Simulation summary

## monoclinic ZrO₂, defect pair of a substitutional Nb impurity at the Zr site and a H interstitial defect, charge +1, spin 1/2, about C1 symmetry, nucleus: Nb with 7 O at 2.05 to 2.21 Å and 1 H at 2.34 Å, part of the defect and with the most spin
r2SCAN on HSE06 geometries results
remark: not checked against measurements
CQ(⁹³Nb): -77.5 MHz